Simulation summary

r2SCAN+rVV10 with HSE06 band edges gives Cu vacancy in AgCuGa2Te2Se2 (C2) (in the growth that favours it most) a formation energy with Fermi level in mid gap of -0.21 eV.
r2SCAN with HSE06 band edges predicts that tin replacing arsenic in AuGeAs (#5) (optimal growth conditions for forming the defect) has a formation energy with Fermi level in mid gap of 0.62 eV.